Calculated properties

crystal & symmetry & case & theory & remark & result \\
\hline
PbPtO4 & #10 & - & PBEsol & - & softest optical mode frequency at q = 0 (negative if unstable) 121.7 cm⁻¹ \\
half-Heusler TaIrGe & - & same cell size and shape as TaIrSi & WC & - & calculated Eg^dir 1.594 eV \\
Ag2HgGeTe4 & #121 & - & PBEsol & - & V/N 31.3 Å³/atom \\
Be4Te3O & P-43m & - & PET-OMat-S (machine-learned potential) & - & incompressibility 71 GPa \\
ZrTi3Pd2 & Amm2 & - & LAK & doubtful: it includes the strain energy of another functional's geometry & E_f -0.34 eV atom⁻¹ \\
ordered Ca2SiSe3.5S0.5 & #6 & (100) in-plane biaxial strain of +1.6%, no out-of-plane cell relaxation & HSE06 & - & calculated Eg^dir 3.362 eV \\
Ti2Mg & #12 & - & HSEsol & - & V/N 18.3 Å³/atom \\
Bi2Te3-type In2Te3 & R-3m & +1.2% uniaxial strain along [0001] & r²SCAN+D3(BJ) & - & electronic DOS in a window of about ±0.2 eV centered on the Fermi energy 0.246 states/eV per atom; strain energy Es 0.355 meV/atom; uniaxial stress (tension positive) 0.295 GPa \\